{"formula": "PF3 adsorbate on CoSi2(111), Si-terminated", "xc": "detailed balance with unit sticking on RPBE//rev-vdW-DF2", "remark": "the same calculation in rev-vdW-DF2 missed its lab check on binding energies", "log10 of the desorption rate constant in s⁻¹ at 200 °C": 11.0, "log10 of the desorption rate constant in s⁻¹ at 300 °C": 12.0, "log10 of the desorption rate constant in s⁻¹ at 400 °C": 12.7}
{"formula": "CH3 adsorbed on the Al/Rh-terminated RhAl(110) surface", "xc": "detailed balance with unit sticking on rev-vdW-DF2", "remark": "this method missed its lab check on binding energies", "log10 of the desorption rate constant in s⁻¹ at 200 °C": -3.2, "log10 of the desorption rate constant in s⁻¹ at 300 °C": 0.2, "log10 of the desorption rate constant in s⁻¹ at 400 °C": 2.5}
{"formula": "CO2 adsorbed on the Al/Co-terminated CoAl(110) surface", "xc": "detailed balance with unit sticking on optB88-vdW//rev-vdW-DF2", "remark": "the same calculation in rev-vdW-DF2 missed its lab check on binding energies", "log10 of the desorption rate constant in s⁻¹ at 200 °C": 6.8, "log10 of the desorption rate constant in s⁻¹ at 300 °C": 8.5, "log10 of the desorption rate constant in s⁻¹ at 400 °C": 9.6}
{"formula": "Al(N(CH3)2)I2 adsorbed on Al-terminated Al3Ti(110)", "xc": "detailed balance with unit sticking on rev-vdW-DF2", "remark": "this method missed its lab check on binding energies", "log10 of the desorption rate constant in s⁻¹ at 200 °C": -9.4, "log10 of the desorption rate constant in s⁻¹ at 300 °C": -4.5, "log10 of the desorption rate constant in s⁻¹ at 400 °C": -1.1}
{"formula": "Pt(MeCp)(CH3)3 adsorbed on Si-terminated PtSi(011) (axes b < a < c)", "xc": "detailed balance with unit sticking on r2SCAN+rVV10//rev-vdW-DF2", "remark": "the same calculation in rev-vdW-DF2 missed its lab check on binding energies", "log10 of the desorption rate constant in s⁻¹ at 200 °C": 5.5, "log10 of the desorption rate constant in s⁻¹ at 300 °C": 7.7, "log10 of the desorption rate constant in s⁻¹ at 400 °C": 9.2}
{"formula": "SiH3I on Ru/Si-terminated RuSi(110) (CsCl prototype)", "xc": "detailed balance with unit sticking on RPBE//rev-vdW-DF2", "remark": "the same calculation in rev-vdW-DF2 missed its lab check on binding energies; a pose with a barely broken bond is lower; some starts fell apart, so it may be short-lived", "log10 of the desorption rate constant in s⁻¹ at 200 °C": 7.2, "log10 of the desorption rate constant in s⁻¹ at 300 °C": 8.8, "log10 of the desorption rate constant in s⁻¹ at 400 °C": 9.9}
{"formula": "C2H2 adsorbed on Rh(211)", "xc": "detailed balance with unit sticking on r2SCAN+rVV10//rev-vdW-DF2", "remark": "the same calculation in rev-vdW-DF2 missed its lab check on binding energies; the slab's lower magnetic state isn't used", "log10 of the desorption rate constant in s⁻¹ at 200 °C": -19.7, "log10 of the desorption rate constant in s⁻¹ at 300 °C": -13.3, "log10 of the desorption rate constant in s⁻¹ at 400 °C": -8.8}
{"formula": "SiClI3 adsorbed on Si-terminated NbSi2(10-12)", "xc": "detailed balance with unit sticking on optB88-vdW//rev-vdW-DF2", "remark": "the same calculation in rev-vdW-DF2 missed its lab check on binding energies", "log10 of the desorption rate constant in s⁻¹ at 200 °C": 8.4, "log10 of the desorption rate constant in s⁻¹ at 300 °C": 9.8, "log10 of the desorption rate constant in s⁻¹ at 400 °C": 10.8}
{"formula": "CH2CHCHCO on Ir(211)", "xc": "detailed balance with unit sticking on r2SCAN+rVV10//rev-vdW-DF2", "remark": "the same calculation in rev-vdW-DF2 missed its lab check on binding energies", "log10 of the desorption rate constant in s⁻¹ at 200 °C": -22.8, "log10 of the desorption rate constant in s⁻¹ at 300 °C": -15.6, "log10 of the desorption rate constant in s⁻¹ at 400 °C": -10.6}
{"formula": "HMe-amd adsorbed on Al/Ir-terminated IrAl(110)", "case": "HMe-amd: N,N'-dimethylacetamidine", "xc": "detailed balance with unit sticking on optB88-vdW//rev-vdW-DF2", "remark": "the same calculation in rev-vdW-DF2 missed its lab check on binding energies", "log10 of the desorption rate constant in s⁻¹ at 200 °C": 3.1, "log10 of the desorption rate constant in s⁻¹ at 300 °C": 6.1, "log10 of the desorption rate constant in s⁻¹ at 400 °C": 8.2}
{"formula": "MoOF4 adsorbed on Mo(321)", "xc": "detailed balance with unit sticking on r2SCAN+rVV10//rev-vdW-DF2", "remark": "the same calculation in rev-vdW-DF2 missed its lab check on binding energies; some starts fell apart, so it may be short-lived", "log10 of the desorption rate constant in s⁻¹ at 200 °C": -36.0, "log10 of the desorption rate constant in s⁻¹ at 300 °C": -26.7, "log10 of the desorption rate constant in s⁻¹ at 400 °C": -20.2}
{"formula": "AlI adsorbed on Al/Ni-terminated NiAl(110)", "xc": "detailed balance with unit sticking on RPBE//rev-vdW-DF2", "remark": "the same calculation in rev-vdW-DF2 missed its lab check on binding energies", "log10 of the desorption rate constant in s⁻¹ at 200 °C": -4.8, "log10 of the desorption rate constant in s⁻¹ at 300 °C": -1.2, "log10 of the desorption rate constant in s⁻¹ at 400 °C": 1.4}
{"formula": "SiH2Br2 adsorbed on Si-terminated Mo3Si(110)", "xc": "detailed balance with unit sticking on RPBE//rev-vdW-DF2", "remark": "the same calculation in rev-vdW-DF2 missed its lab check on binding energies; some starts fell apart, so it may be short-lived", "log10 of the desorption rate constant in s⁻¹ at 200 °C": 8.7, "log10 of the desorption rate constant in s⁻¹ at 300 °C": 10.2, "log10 of the desorption rate constant in s⁻¹ at 400 °C": 11.2}
{"formula": "CH3CCH–TiSi2(131) adsorption system (Strukturbericht C54 substrate, Si/Ti termination, Miller indices in the a < b < c setting)", "xc": "detailed balance with unit sticking on r2SCAN+rVV10//rev-vdW-DF2", "remark": "the same calculation in rev-vdW-DF2 missed its lab check on binding energies", "log10 of the desorption rate constant in s⁻¹ at 200 °C": -13.2, "log10 of the desorption rate constant in s⁻¹ at 300 °C": -7.8, "log10 of the desorption rate constant in s⁻¹ at 400 °C": -4.0}
{"formula": "Ru(EtCp)2 adsorbed on Al-terminated RuAl(100)", "xc": "detailed balance with unit sticking on r2SCAN+rVV10//rev-vdW-DF2", "remark": "the same calculation in rev-vdW-DF2 missed its lab check on binding energies", "log10 of the desorption rate constant in s⁻¹ at 200 °C": 9.7, "log10 of the desorption rate constant in s⁻¹ at 300 °C": 11.0, "log10 of the desorption rate constant in s⁻¹ at 400 °C": 11.8}
{"formula": "AlHBr2 adsorbate on γ-phase TiAl(110) with Al termination", "xc": "detailed balance with unit sticking on rev-vdW-DF2", "remark": "this method missed its lab check on binding energies", "log10 of the desorption rate constant in s⁻¹ at 200 °C": -4.4, "log10 of the desorption rate constant in s⁻¹ at 300 °C": -0.6, "log10 of the desorption rate constant in s⁻¹ at 400 °C": 1.9}
{"formula": "HCHO on Ru(10-11)", "xc": "detailed balance with unit sticking on rev-vdW-DF2", "remark": "this method missed its lab check on binding energies", "log10 of the desorption rate constant in s⁻¹ at 200 °C": -3.0, "log10 of the desorption rate constant in s⁻¹ at 300 °C": 0.6, "log10 of the desorption rate constant in s⁻¹ at 400 °C": 3.1}
{"formula": "cyclo[CH2CH2CH2CH2CH2CH2] adsorbed on Mo/N-terminated β-Mo2N(001)", "xc": "detailed balance with unit sticking on rev-vdW-DF2", "remark": "this method missed its lab check on binding energies", "log10 of the desorption rate constant in s⁻¹ at 200 °C": 8.3, "log10 of the desorption rate constant in s⁻¹ at 300 °C": 9.5, "log10 of the desorption rate constant in s⁻¹ at 400 °C": 10.3}
{"formula": "NiCl2 adsorption on Ni-terminated δ-Ni2Si(100), axes ordered b < a < c", "xc": "detailed balance with unit sticking on r2SCAN+rVV10//rev-vdW-DF2", "remark": "the same calculation in rev-vdW-DF2 missed its lab check on binding energies", "log10 of the desorption rate constant in s⁻¹ at 200 °C": -21.6, "log10 of the desorption rate constant in s⁻¹ at 300 °C": -14.9, "log10 of the desorption rate constant in s⁻¹ at 400 °C": -10.2}
{"formula": "CO adsorbed on the N/Ti-terminated TiN(100) surface", "xc": "detailed balance with unit sticking on r2SCAN+rVV10//rev-vdW-DF2", "remark": "the same calculation in rev-vdW-DF2 missed its lab check on binding energies", "log10 of the desorption rate constant in s⁻¹ at 200 °C": 6.0, "log10 of the desorption rate constant in s⁻¹ at 300 °C": 7.6, "log10 of the desorption rate constant in s⁻¹ at 400 °C": 8.7}
{"formula": "Al(dmap)(CH3)2 adsorbed on Ni(111)", "case": "dmap: 1-dimethylamino-2-propoxide", "xc": "detailed balance with unit sticking on optB88-vdW//rev-vdW-DF2", "remark": "the same calculation in rev-vdW-DF2 missed its lab check on binding energies", "log10 of the desorption rate constant in s⁻¹ at 200 °C": 3.8, "log10 of the desorption rate constant in s⁻¹ at 300 °C": 6.2, "log10 of the desorption rate constant in s⁻¹ at 400 °C": 7.9}
{"formula": "Co(acac)2 adsorbed on Co/Si-terminated CoSi(100)", "case": "acac: acetylacetonate", "xc": "detailed balance with unit sticking on rev-vdW-DF2", "remark": "this method missed its lab check on binding energies", "log10 of the desorption rate constant in s⁻¹ at 200 °C": -10.8, "log10 of the desorption rate constant in s⁻¹ at 300 °C": -5.5, "log10 of the desorption rate constant in s⁻¹ at 400 °C": -1.8}
{"formula": "SiCl3F adsorbed on the Ni/Si-terminated NiSi(111) surface", "xc": "detailed balance with unit sticking on optB88-vdW//rev-vdW-DF2", "remark": "the same calculation in rev-vdW-DF2 missed its lab check on binding energies", "log10 of the desorption rate constant in s⁻¹ at 200 °C": 11.4, "log10 of the desorption rate constant in s⁻¹ at 300 °C": 12.1, "log10 of the desorption rate constant in s⁻¹ at 400 °C": 12.6}
{"formula": "ZrF4 adsorbed on Si-terminated ZrSi2(021) (axes c < a < b)", "xc": "detailed balance with unit sticking on optB88-vdW//rev-vdW-DF2", "remark": "the same calculation in rev-vdW-DF2 missed its lab check on binding energies", "log10 of the desorption rate constant in s⁻¹ at 200 °C": 4.7, "log10 of the desorption rate constant in s⁻¹ at 300 °C": 6.9, "log10 of the desorption rate constant in s⁻¹ at 400 °C": 8.4}
{"formula": "SiBr2I2 adsorbed on Si-terminated t-MoSi2(112)", "xc": "detailed balance with unit sticking on r2SCAN+rVV10//rev-vdW-DF2", "remark": "the same calculation in rev-vdW-DF2 missed its lab check on binding energies; an adsorbate has partly split", "log10 of the desorption rate constant in s⁻¹ at 200 °C": -1.3, "log10 of the desorption rate constant in s⁻¹ at 300 °C": 1.7, "log10 of the desorption rate constant in s⁻¹ at 400 °C": 3.8}
{"formula": "Ir(C2H4)2Cp adsorbed on Si-terminated IrSi(011) (axes b < a < c)", "xc": "detailed balance with unit sticking on rev-vdW-DF2", "remark": "this method missed its lab check on binding energies; an adsorbed state has a lower form, perhaps behind a barrier", "log10 of the desorption rate constant in s⁻¹ at 200 °C": 7.1, "log10 of the desorption rate constant in s⁻¹ at 300 °C": 9.0, "log10 of the desorption rate constant in s⁻¹ at 400 °C": 10.3}
{"formula": "HF adsorbate on Al3Ta(110), Al-terminated", "xc": "detailed balance with unit sticking on optB88-vdW//rev-vdW-DF2", "remark": "the same calculation in rev-vdW-DF2 missed its lab check on binding energies", "log10 of the desorption rate constant in s⁻¹ at 200 °C": 10.7, "log10 of the desorption rate constant in s⁻¹ at 300 °C": 11.2, "log10 of the desorption rate constant in s⁻¹ at 400 °C": 11.5}
{"formula": "CH3NCCH2 adsorbed on the Al/Sc-terminated Al3Sc(111) surface", "xc": "detailed balance with unit sticking on optB88-vdW//rev-vdW-DF2", "remark": "the same calculation in rev-vdW-DF2 missed its lab check on binding energies", "log10 of the desorption rate constant in s⁻¹ at 200 °C": -8.3, "log10 of the desorption rate constant in s⁻¹ at 300 °C": -3.6, "log10 of the desorption rate constant in s⁻¹ at 400 °C": -0.4}